First-principles data

HSE06 + Boltzmann transport with a constant mean free path run on orthorhombic B4RhY (Pbam), r2SCAN structure, axes c < a < b (remark: not checked against measurements) finished: transverse orbital magnetoresistance Δρ/ρ at Bλ = 100 T nm (averaged over three axes) = 1.4 %, transverse orbital magnetoresistance Δρ/ρ at Bλ = 1000 T nm (averaged over three axes) = 56 %, longitudinal orbital MR (three-axis average, field × mean free path = 100 T nm) = 0.48 %, longitudinal orbital MR (three-axis average, field × mean free path = 1000 T nm) = 9.7 %